Simulation summary

compound	symmetry	case	theory	result
Gd3Ni5Al19	Cmcm	-	DFT-r2SCAN	net magnetic moment μ 0.00 μ_B/atom
tetragonal Pd5ZnIn4 intermetallic	P4/mmm, no. 123	-	DFT-r2SCAN	N_4d(EF) of Pd in states/(eV·Pd atom) 0.22; N_3d(EF) of Zn in states/(eV·Zn atom) 0.009; N_5s(EF) of In in states/(eV·In atom) 0.082; N_5p(EF) of In in states/(eV·In atom) 0.32
triclinic C8H8CaO8	P-1, no. 2	-	r2SCAN+SOC	valence-band spin splitting 0.00 meV; linear-in-k valence-band spin-splitting parameter 0.00 eV Å; conduction-band spin splitting Δc 0.00 meV; conduction-band spin-splitting coefficient α 0.00 eV Å
monoclinic C17H15BrO2	P2_1, no. 4	-	r2SCAN+rVV10	2p orbital population per C atom (occupied states) 2.8; centroid of the occupied C 2p PDOS (E_VBM = 0) -5.11 eV; 1s orbital population per H atom (occupied states) 0.7; centroid of the occupied H 1s PDOS (E_VBM = 0) -5.89 eV; 2p orbital population per O atom (occupied states) 4.5; centroid of the occupied O 2p PDOS (E_VBM = 0) -4.00 eV
orthorhombic RbBi3O4I2	Amm2, no. 38	-	DFT-r2SCAN	me*[100] 0.35 mₑ; effective electron mass in the b direction 0.37 mₑ; effective mass of electrons along the crystallographic c axis 6.1 mₑ
orthorhombic Ti4AuZn3 intermetallic	Pmma, no. 51	-	DFT-r2SCAN	density of states at the Fermi level with spin-orbit coupling 0.50 per eV per atom
monoclinic K3OsO4(OH)2	P2_1/m, no. 11	-	DFT-r2SCAN	hole effective mass along the b axis 9.0 mₑ; hole band mass in a direction inclined at 9° to [100] 9.9 mₑ; effective hole mass along a direction tilted 9° from the normal to the a–b plane 41 mₑ
NaAgMnI4	I-4	-	r2SCAN+U+rVV10	net magnetic moment μ 0.71 μ_B/atom
orthorhombic iron(II) bromide	Ibam, no. 72	-	r2SCAN+U+rVV10	effective mass of electrons along the crystallographic c axis 9.6 mₑ; me*[100] 23 mₑ
orthorhombic cesium vanadium arsenide Cs2VAs2	Ibam, no. 72	-	r2SCAN+rVV10	conduction-band effective mass 0.21 mₑ
tetragonal NbIr3Ga2 intermetallic	P4/mmm, no. 123	-	DFT-r2SCAN	⟨V_Bader⟩(Nb) 12.8 Å^3; ⟨V_Bader⟩(Ir) 18.3 Å^3; ⟨V_Bader⟩(Ga) 9.6 Å^3
hexagonal yttrium cadmium phosphide YCd3P3	P6_3/mmc, no. 194	-	DFT-r2SCAN	calculated energy gap 0.89 eV
orthorhombic VW6Mo5 intermetallic	Immm, no. 71	-	DFT-r2SCAN	elastic constant C11 469 GPa; elastic constant C12 180 GPa; elastic constant C13 225 GPa; elastic constant C22 519 GPa; elastic constant C23 178 GPa; elastic constant C33 469 GPa
monoclinic silver permanganate	P2_1/c, no. 14	-	DFT-r2SCAN	main component Vzz of the EFG tensor at Ag 2.44 ×10²¹ V/m²; electric field gradient asymmetry η at the silver nucleus 0.37; main component Vzz of the EFG tensor at Mn 0.51 ×10²¹ V/m²; electric field gradient asymmetry η at the manganese nucleus 0.78; magnitude of CQ(Mn) 4.08 MHz; highest Mn NQR frequency 1.12 MHz
monoclinic C12H14O2S	P2_1, no. 4	-	r2SCAN+SOC	valence-band spin splitting 0.00 meV; conduction-band spin splitting Δc 0.00 meV
monoclinic Pd4Pt2In intermetallic	C2/m, no. 12	-	DFT-r2SCAN	resistivity × MFP, worst axis 15.4 ×10⁻¹⁶ Ω m²
hexagonal SrCa2Cu6 intermetallic	P6/mmm, no. 191	-	DFT-r2SCAN	shear modulus of elasticity 24.7 GPa; modulus of elasticity in tension 64.6 GPa; lateral contraction ratio ν 0.31; ρ_calc 5.01 g/cm³; bulk modulus (K) 52.8 GPa; elastic anisotropy index Aᵁ 0.38
tetragonal calcium palladium antimonide CaPd9Sb2	P4/mmm, no. 123	Mössbauer signal from 121Sb nuclei	DFT-r2SCAN	chemical isomer shift of antimony with respect to InSb 0.47 mm/s; quadrupole coupling eQV_zz at the Sb site 0.51 mm/s; main component Vzz of the EFG tensor at Sb -1.17 ×10²¹ V/m²; electric field gradient asymmetry η at the antimony nucleus 0.00
Mg2Pd5Zn5	C2/m	-	DFT-r2SCAN	intraband plasma frequency 5.87 eV; root-mean-square Fermi velocity 8.44 ×10⁵ m/s; electrical resistivity times electron MFP 12.8 ×10⁻¹⁶ Ω m²; minimum plasma energy ħω_p 5.02 eV; maximum Drude plasma frequency 6.44 eV; ρλ along the most favorable axis 10.4 ×10⁻¹⁶ Ω m²
rhombohedral calcium magnesium niobium nitride Ca4MgNb3N8	R-3m, no. 166	-	DFT-r2SCAN	unscreened Drude ħω_p 3.19 eV; minimum unscreened ħω_p over polarizations 2.95 eV; energy of the lowest-lying plasmon 1.05 eV; photon-energy span of the clear window above the plasmon 0.00 eV; total solar absorptance of an opaque surface 69 %; T_lum (film thickness 10 nm) 58 %
tetragonal MgHf2Ir3 intermetallic	P4/mmm, no. 123	-	DFT-r2SCAN	atomic volume 16.6 Å^3/atom
C18H10Br2N2O2S	C2/c	-	r2SCAN+rVV10 shifted to the HSE06 gap	long-wavelength refractive index 1.95; high-frequency dielectric constant ε∞ 3.82; n(589 nm) 2.06; birefringence Δn at long wavelengths 0.463; Δn at 589 nm 0.552; reciprocal dispersive power 11
orthorhombic bismuth indium sulfide BiInS	Pnma, no. 62	-	r2SCAN shifted to the HSE06 gap+SOC	long-wavelength refractive index 3.63; high-frequency dielectric constant ε∞ 13.2; n(589 nm) 3.78; birefringence Δn at long wavelengths 0.569; Δn at 589 nm 0.872; direct-transition absorption onset at α = 1 × 10⁴ cm⁻¹ 0.81 eV
HfAuSi	C2/m	-	DFT-r2SCAN	ε″ (interband, 0.5 eV) 50; ε″ (interband, 0.75 eV) 35; ε″ (interband, 1 eV) 24; ε″ (interband, 1.25 eV) 22; ε″ (interband, 1.5 eV) 21; ε″ (interband, 2 eV) 21